First-principles data

cubic titanium cobalt iridium arsenide (Ti₄CoIr₃As₄) (space group P4̄3m, #215) was studied in r2SCAN, where its conduction-band effective mass equals 0.63 m_0.

Within r2SCAN, triclinic Cs₂ThH₂S₄ (space group P1̄, #2) (remark: doubtful) is found to have a conduction-band effective mass of 0.86 m_0.

rhombohedral magnesium cadmium zinc selenide (Mg₂CdZn₂Se₅) (space group R3m, #160) was studied in r2SCAN, where its conduction-band effective mass equals 0.15 m_0.

orthorhombic Hf₂N₂Se (space group Immm, #71) was studied in MS2 (remark: doubtful), where its conduction-band effective mass equals 0.43 m_0.

Within WC, ScIn2AlN4 (space group Pm) is found to have a conduction-band effective mass of 0.22 m_0.

Within vdW-DF-cx, a nanosheet of In₂Te₅(II) (3-layer) is found to have a conduction-band effective mass of 0.27 m_0.

Within rev-vdW-DF2, a nanosheet of monoclinic manganese rhodium chloride (MnRhCl₆) (space group C2, #5) (1 monolayer) (remark: doubtful: the gap is so narrow that the bands may be inverted) is found to have a conduction-band effective mass of 5.74 m_0.

monoclinic potassium rubidium silver oxide (K₂RbAg₃O₆) (space group P2/m, #10) was studied in PBEsol, where its conduction-band effective mass equals 0.72 m_0.